Simulation summary

compound  system  functional  remark  result
bare Si(100), with buckled dimers (p(2×2))  C atom (bonded to 3 H and N; one of 2 alike) of intact adsorbed HNMe2, coverage 0.85 per nm²  r2SCAN+rVV10  -  bond length C-H 1.09 Å; bond length C-N 1.49 Å; height above the adsorbate-free surface's top heavy atom 2.4 Å
non-crystalline Al2O3 with 7.2 surface OH groups per square nanometer  bis(cyclopentadienyl)dimethylhafnium adsorbed, simulation cell cross-section 1.11 nm²  optB88-vdW//r2SCAN+rVV10  not checked against measurements; includes a surface proton's move; one patch of a glass that a learned potential made; the slab has a lower form  molecular adsorption energy (negative if bound) -1.11 eV